{"compound": "the gas-phase ligand exchange ZnCl2 + SiH(CH3)3 → ZnHCl + SiCl(CH3)3", "method": "r2SCAN-D4//ωB97X-D3(BJ)", "remark": "not checked against measurements", "enthalpy change from reactants to products at 298 K [kJ/mol]": -7.1}